Simulation summary

| Compound | Symmetry | Case | Theory | Remark | Result |
|---|---|---|---|---|---|
| α-Al2O3 | - | Cu-on-Al substitution (CuAl), charge -2, atom: Al with 6 O at 1.86 to 1.96 Å, 3.0 Å from the defect | PBEsol ΔSCF on r²SCAN geometries | such values missed their lab check, which had only other elements | Al 2p XPS chemical shift relative to the defect-free host -1.24 eV |
| wurtzite AlN | P63mc | Mg on Al's site next to a vacancy of N, charge 0, atom: Al with 3 N at 1.87 to 1.89 Å, 1.9 Å from the defect | r²SCAN ΔSCF | such values missed their lab check, which had only other elements | Al 2p XPS chemical shift relative to the defect-free host 0.19 eV; initial-state term of ΔEB(Al 2p) (defective minus perfect crystal) 0.61 eV; final-state contribution to the Al 2p core-level shift relative to the perfect crystal -0.42 eV |
| amorphous ZrO2/amorphous Al2O3 heterostructure | - | Al atom (bonded to 5 O at 1.83 to 1.95 Å; 1.6 Å from the defect's centre; 0.1 Å into the amorphous ZrO2 from the interface) at an O vacancy (charge +2; 1.7 Å into the amorphous ZrO2 from the interface) in a stack | HSE06 ΔSCF | atoms' shifts narrowly missed their lab check; one small model of the interface; includes a wider rearrangement of the stack; the frozen core made Al's shifts 12% off in test molecules; includes this model's interface dipole | Al 2p BE shift (reference: mean peak position inside the amorphous Al2O3, defect absent) 0.79 eV |
| HfO2 (orthorhombic, (100) orientation) on Al2O3 (amorphous) | - | Al atom (bonded to 4 O at 1.75 to 1.77 Å; 3.8 Å into the amorphous Al2O3 from the interface) in a stack | r²SCAN ΔSCF on HSE06 geometries | atoms' shifts narrowly missed their lab check; one small model of the interface; the frozen core made Al's shifts 12% off in test molecules | Al 2p XPS peak shift towards higher binding energy from the average position inside the amorphous Al2O3 0.33 eV |
| amorphous Al2O3/amorphous InGaZnO4 heterostructure | - | Al atom (bonded to 3 O at 1.72 to 1.77 Å and 1 N at 1.87 Å; bonded to the added N; 0.5 Å into the amorphous Al2O3 from the interface) at an O vacancy with added NH (charge +2; 1.4 Å into the amorphous InGaZnO4 from the interface) in a stack | HSE06 ΔSCF | atoms' shifts narrowly missed their lab check; one small model of the interface; includes a wider rearrangement of the stack; the passivant doesn't stay bonded at the defect; the frozen core made Al's shifts 12% off in test molecules | Al 2p BE shift (reference: mean peak position inside the amorphous Al2O3, defect absent) 0.42 eV |
| amorphous Al2O3 sandwiched between W(110) electrodes with 6.2 additional O atoms/nm² | - | Al atom (bonded to 4 O at 1.69 to 1.81 Å; 5.4 Å into the amorphous Al2O3 from the electrode's outer plane) in a stack | r²SCAN ΔSCF | atoms' shifts narrowly missed their lab check; one small model of the interface; the stack has a lower, rebuilt form; the shift's zero is unsure by a few tenths of an eV; the frozen core made Al's shifts 12% off in test molecules | Al 2p core-level shift with respect to the mean binding energy in a-Al2O3 3–5.5 Å from the metal -0.49 eV |
| amorphous Al2O3 on amorphous SiO2 | - | Al atom (bonded to 4 O at 1.70 to 1.93 Å; 2.6 Å from the defect's centre; 3.0 Å into the amorphous Al2O3 from the interface) at an O vacancy (charge +2; 0.6 Å into the amorphous Al2O3 from the interface) in a stack | PBEsol ΔSCF on HSE06 geometries | atoms' shifts narrowly missed their lab check; one small model of the interface; the frozen core made Al's shifts 12% off in test molecules | ΔBE (Al 2p, same atom, with defect minus without) 1.96 eV; initial-state contribution to the Al 2p core-level shift relative to the same atom without the defect 2.00 eV; final-state term of ΔEB(Al 2p) relative to the same atom in the defect-free model -0.04 eV |
| rhombohedral LaAlO3 | R-3c | interstitial H, charge -1, atom: Al with 6 O at 1.90 to 1.91 Å, 4.7 Å from the defect | PBEsol ΔSCF on r²SCAN geometries | such values missed their lab check, which had only other elements | Al 2p XPS chemical shift relative to the defect-free host -0.07 eV |
| Al2O3/Al0.25Ga0.75N(0001) stack | - | Al atom (bonded to 3 O at 1.75 to 1.85 Å and 1 Al at 2.66 Å; 1.7 Å from the defect's centre; 4.6 Å into the amorphous Al2O3 from the interface at the Ga face (0001) of Al0.25Ga0.75N) at an O vacancy (charge 0; 4.8 Å into the amorphous Al2O3 from the interface at the Ga face (0001) of Al0.25Ga0.75N) in a stack | r²SCAN ΔSCF on HSE06 geometries | atoms' shifts narrowly missed their lab check; one small model of the interface; the glass has partly ordered; atoms move off their sites; the frozen core made Al's shifts 12% off in test molecules; includes this model's interface dipole | ΔBE(Al 2p) vs. the interior average of defect-free Al0.25Ga0.75N 0.19 eV |
| InGaZnO4 | P2/m | Al on Zn's site next to Mg on Zn's site, Ga and Zn ordered in rows, charge +1, atom: Al with 5 O at 1.79 to 2.23 Å, part of the defect | HSE06 ΔSCF on r²SCAN geometries | such values missed their lab check, which had only other elements | Al 2p BE shift referenced to the aluminum-on-gallium defect with charge 0 0.60 eV |
| metal-insulator-metal stack (amorphous Al2O3, TiN(001) electrodes) | - | Al atom (bonded to 4 O at 1.81 to 1.99 Å and 1 N at 1.93 Å; 2.0 Å into the amorphous Al2O3 from the electrode's outer plane) in a stack | LAK ΔSCF on r²SCAN geometries | atoms' shifts narrowly missed their lab check; one small model of the interface; the stack has a lower, rebuilt form; the shift's zero is unsure by a few tenths of an eV; the frozen core made Al's shifts 12% off in test molecules | Al 2p core-level shift with respect to the mean binding energy in a-Al2O3 3–5.5 Å from the metal -0.74 eV |